Relaxed structures from a DFT study of the reaction BCl3(g) → BCl2* + Cl* (dissociative adsorption; BCl2 goes to the Ge atom and Cl to the Sn atom) at the two atoms of one dimer (bare Ge and bare Sn) on otherwise H-covered Ge(001)-2×1

They can include metastable forms and reference structures, such as a clean host or a free molecule. Learned potentials proposed many of the starting structures, and made any amorphous part.

A slab (BCl3Ge111H46Sn), relaxed in r2SCAN+rVV10 with the first 64 atoms held:
162
Lattice="16.001 0 0 0 16.001 0 0 0 25" pbc="T T F"
H 2 0.829 6
H 6 0.829 6
H 10.001 0.829 6
H 14.001 0.829 6
H 2 3.171 6
H 6 3.171 6
H 10.001 3.171 6
H 14.001 3.171 6
H 2 4.829 6
H 6 4.829 6
H 10.001 4.829 6
H 14.001 4.829 6
H 2 7.171 6
H 6 7.171 6
H 10.001 7.171 6
H 14.001 7.171 6
H 2 8.83 6
H 6 8.83 6
H 10.001 8.83 6
H 14.001 8.83 6
H 2 11.172 6
H 6 11.172 6
H 10.001 11.172 6
H 14.001 11.172 6
H 2 12.83 6
H 6 12.83 6
H 10.001 12.83 6
H 14.001 12.83 6
H 2 15.172 6
H 6 15.172 6
H 10.001 15.172 6
H 14.001 15.172 6
Ge 2 2 7
Ge 6 2 7
Ge 10.001 2 7
Ge 14.001 2 7
Ge 2 6 7
Ge 6 6 7
Ge 10.001 6 7
Ge 14.001 6 7
Ge 2 10.001 7
Ge 6 10.001 7
Ge 10.001 10.001 7
Ge 14.001 10.001 7
Ge 2 14.001 7
Ge 6 14.001 7
Ge 10.001 14.001 7
Ge 14.001 14.001 7
Ge 0 2 8.414
Ge 4 2 8.414
Ge 8.001 2 8.414
Ge 12.001 2 8.414
Ge 0 6 8.414
Ge 4 6 8.414
Ge 8.001 6 8.414
Ge 12.001 6 8.414
Ge 0 10.001 8.414
Ge 4 10.001 8.414
Ge 8.001 10.001 8.414
Ge 12.001 10.001 8.414
Ge 0 14.001 8.414
Ge 4 14.001 8.414
Ge 8.001 14.001 8.414
Ge 12.001 14.001 8.414
Ge 4.028 0 9.821
Ge 7.959 0 9.819
Ge 12.032 0 9.822
Ge 15.972 0 9.822
Ge 4.029 3.997 9.817
Ge 7.966 4.006 9.83
Ge 12.031 4.002 9.825
Ge 15.98 3.998 9.817
Ge 4.032 8 9.823
Ge 7.96 8.001 9.83
Ge 12.034 8 9.822
Ge 15.976 8.001 9.824
Ge 4.029 12.003 9.817
Ge 7.967 11.996 9.83
Ge 12.031 11.999 9.825
Ge 15.98 12.004 9.817
Ge 9.993 0 11.135
Ge 10.005 8 11.15
Ge 2 0 11.152
Ge 2.004 4.001 11.152
Ge 10.005 4.001 11.164
Ge 2.004 8.001 11.156
Ge 2.004 12 11.152
Ge 10.005 11.999 11.165
Ge 5.992 0 11.32
Ge 14.003 0 11.318
Ge 5.987 3.997 11.317
Ge 14.011 3.982 11.302
Ge 5.991 8.001 11.333
Ge 14.001 8 11.318
Ge 5.987 12.004 11.317
Ge 14.011 12.019 11.303
Ge 2.001 2.001 12.514
Ge 9.991 1.99 12.51
Ge 2.014 5.999 12.518
Ge 9.973 6.021 12.544
Ge 2.014 10.002 12.517
Ge 9.974 9.979 12.545
Ge 2.001 14 12.514
Ge 9.991 14.011 12.51
Ge 5.991 1.999 12.781
Ge 14.005 1.995 12.784
Ge 5.976 5.987 12.782
Ge 14.041 5.98 12.753
Ge 5.977 10.014 12.782
Ge 14.042 10.021 12.752
Ge 5.991 14.002 12.781
Ge 14.005 14.006 12.784
Ge 0.12 2.001 14.075
Ge 3.878 2.004 14.078
Ge 8.108 2 14.067
Ge 11.878 1.971 14.059
Ge 11.951 5.869 14.059
Ge 0.129 5.993 14.069
Ge 3.879 6.008 14.098
Ge 8.068 6.014 14.093
Ge 0.13 10.008 14.068
Ge 3.879 9.993 14.098
Ge 8.069 9.986 14.094
Ge 11.953 10.134 14.06
Ge 0.121 14.001 14.075
Ge 3.878 13.997 14.078
Ge 8.108 14.001 14.067
Ge 11.878 14.032 14.058
Sn 11.013 8.002 15.203
Ge 0.753 0 15.335
Ge 3.249 0 15.335
Ge 8.738 0 15.332
Ge 11.233 0.001 15.336
Ge 11.208 3.932 15.332
Ge 0.757 3.997 15.338
Ge 3.253 4.002 15.349
Ge 8.715 4.002 15.337
Ge 0.74 8 15.321
Ge 0.757 12.003 15.338
Ge 3.253 11.999 15.349
Ge 8.716 11.999 15.337
Ge 11.209 12.072 15.332
Ge 3.232 8.001 15.364
Ge 8.345 8 15.51
H 0.213 -0.001 16.775
H 3.782 0.001 16.777
H 8.204 -0.001 16.773
H 11.781 0 16.772
H 0.204 4.002 16.773
H 3.783 3.992 16.79
H 8.22 3.969 16.786
H 11.781 3.97 16.757
H 0.175 8 16.752
H 3.706 8.002 16.816
H 0.204 11.997 16.773
H 3.783 12.01 16.79
H 8.221 12.031 16.787
H 11.782 12.035 16.757
Cl 6.265 6.469 17.331
Cl 6.271 9.527 17.341
B 7.315 7.996 17.38
Cl 8.517 7.988 18.753

A slab (BCl3Ge111H46Sn), relaxed in r2SCAN+rVV10 with the first 64 atoms held:
162
Lattice="16.001 0 0 0 16.001 0 0 0 25" pbc="T T F"
H 2 0.829 6
H 6 0.829 6
H 10.001 0.829 6
H 14.001 0.829 6
H 2 3.171 6
H 6 3.171 6
H 10.001 3.171 6
H 14.001 3.171 6
H 2 4.829 6
H 6 4.829 6
H 10.001 4.829 6
H 14.001 4.829 6
H 2 7.171 6
H 6 7.171 6
H 10.001 7.171 6
H 14.001 7.171 6
H 2 8.83 6
H 6 8.83 6
H 10.001 8.83 6
H 14.001 8.83 6
H 2 11.172 6
H 6 11.172 6
H 10.001 11.172 6
H 14.001 11.172 6
H 2 12.83 6
H 6 12.83 6
H 10.001 12.83 6
H 14.001 12.83 6
H 2 15.172 6
H 6 15.172 6
H 10.001 15.172 6
H 14.001 15.172 6
Ge 2 2 7
Ge 6 2 7
Ge 10.001 2 7
Ge 14.001 2 7
Ge 2 6 7
Ge 6 6 7
Ge 10.001 6 7
Ge 14.001 6 7
Ge 2 10.001 7
Ge 6 10.001 7
Ge 10.001 10.001 7
Ge 14.001 10.001 7
Ge 2 14.001 7
Ge 6 14.001 7
Ge 10.001 14.001 7
Ge 14.001 14.001 7
Ge 0 2 8.414
Ge 4 2 8.414
Ge 8.001 2 8.414
Ge 12.001 2 8.414
Ge 0 6 8.414
Ge 4 6 8.414
Ge 8.001 6 8.414
Ge 12.001 6 8.414
Ge 0 10.001 8.414
Ge 4 10.001 8.414
Ge 8.001 10.001 8.414
Ge 12.001 10.001 8.414
Ge 0 14.001 8.414
Ge 4 14.001 8.414
Ge 8.001 14.001 8.414
Ge 12.001 14.001 8.414
Ge 4.029 0 9.821
Ge 7.965 0 9.819
Ge 12.033 0 9.821
Ge 15.97 0 9.822
Ge 4.03 3.999 9.82
Ge 7.969 4.002 9.823
Ge 12.029 4.001 9.824
Ge 15.975 3.998 9.818
Ge 4.033 8 9.823
Ge 7.973 8.001 9.831
Ge 12.032 8 9.825
Ge 15.97 8.001 9.826
Ge 4.028 12.002 9.818
Ge 7.968 12 9.823
Ge 12.029 12 9.824
Ge 15.974 12.003 9.819
Ge 1.999 -0.001 11.15
Ge 9.997 -0.002 11.139
Ge 2.001 3.999 11.149
Ge 9.998 4.005 11.157
Ge 2.002 8.001 11.152
Ge 10.008 8.002 11.165
Ge 2.001 12 11.151
Ge 9.998 11.994 11.154
Ge 5.996 0 11.317
Ge 14.002 -0.001 11.319
Ge 5.996 3.998 11.316
Ge 14.007 3.988 11.309
Ge 6 8.002 11.325
Ge 13.997 8.001 11.327
Ge 5.993 12.006 11.312
Ge 14.006 12.01 11.31
Ge 1.999 1.999 12.512
Ge 9.998 1.995 12.505
Ge 2.003 5.999 12.512
Ge 10.008 6.004 12.539
Ge 2.005 10.001 12.516
Ge 10.004 10.001 12.535
Ge 1.999 14 12.513
Ge 9.996 14.003 12.505
Ge 5.995 1.999 12.778
Ge 14.002 1.996 12.783
Ge 5.993 5.993 12.78
Ge 14.023 5.982 12.769
Ge 5.989 10.014 12.774
Ge 14.02 10.017 12.772
Ge 5.995 14.002 12.778
Ge 14.002 14.003 12.783
Ge 0.118 1.999 14.074
Ge 3.881 1.999 14.072
Ge 8.114 1.997 14.06
Ge 11.878 1.974 14.063
Ge 11.922 5.89 14.069
Ge 0.124 5.996 14.074
Ge 3.881 5.999 14.075
Ge 8.103 5.989 14.082
Ge 0.124 10.003 14.075
Ge 3.883 9.999 14.08
Ge 8.095 10.015 14.067
Ge 11.918 10.103 14.07
Ge 0.118 14 14.074
Ge 3.881 13.999 14.072
Ge 8.114 14.004 14.064
Ge 11.878 14.022 14.062
Ge 0.752 -0.001 15.334
Ge 3.248 -0.001 15.333
Ge 8.745 0.001 15.329
Ge 11.239 3.938 15.347
Ge 0.754 3.997 15.337
Ge 3.249 3.998 15.335
Ge 8.744 3.983 15.342
Ge 0.744 7.999 15.334
Ge 3.24 7.997 15.336
Ge 0.754 12.002 15.339
Ge 3.25 12.001 15.338
Ge 8.742 12.012 15.335
Ge 11.237 12.058 15.343
Ge 11.239 15.999 15.331
Ge 8.545 8.018 15.394
Sn 11.225 7.994 15.451
H 0.217 -0.001 16.776
H 3.785 0.001 16.774
H 8.205 0.001 16.769
H 11.781 -0.001 16.77
H 8.204 3.949 16.779
H 0.216 3.999 16.777
H 3.788 3.998 16.776
H 11.787 3.957 16.781
H 0.207 7.998 16.774
H 3.762 7.988 16.782
H 0.215 12 16.778
H 3.789 12.004 16.779
H 8.213 12.027 16.777
H 11.782 12.044 16.779
B 7.674 8.015 17.242
Cl 12.039 8.002 17.677
Cl 6.536 9.272 17.673
Cl 8.038 6.754 18.388
